Computed values

* GdRuPdSi2 (I-4m2, No. 119): GGA-PBE volume 17.0 Å³ per atom
* Li4Mg4As3P (P-43m, No. 215): GGA-PBEsol density 2.776 g/cm³, mean distance to the nearest neighbour 2.626 Å, lattice constant a 6.107 Å, mean distance from P to its 8 nearest neighbours 2.621 Å, mean distance from As to its 8 nearest neighbours 2.652 Å
* RuNiSi4 (P4/mmm, No. 123), (101) surface, 9.6 Å thin film: PW91 density of states within about 0.2 eV of the Fermi level 0.542 states/eV per atom
* LiScS2 (P-6m2, No. 187), (11-20) surface, 4.3 Å thin film: r²SCAN electron affinity 3.35 eV
* PbCdTe2 (R-3m), neutral Pb vacancy, 28-atom cell: GGA-PBEsol mean outward shift of the defect site's first shell of neighbours 0.031 Å, largest shift of a host atom 0.094 Å
* Zr2GeSi3 (C2/m, No. 12), (001) surface, 7.4 Å thin film: GGA-PBE mean distance to the nearest neighbour 2.560 Å, distance between the film's outermost nuclei 5.725 Å, shortest distance between two atoms 2.387 Å
* In3GaSe4 (P3m1, No. 156), selenium-site phosphorus (site 1 of 4), 1/16 substitution: DFT-LDA (remark: doubtful) net spin moment of the cell 0.000 μB, largest spin moment on one atom 0.000 μB
* Zr3O (P6322): rSCAN density of states within about 0.4 eV of the Fermi level 0.632 states/eV per atom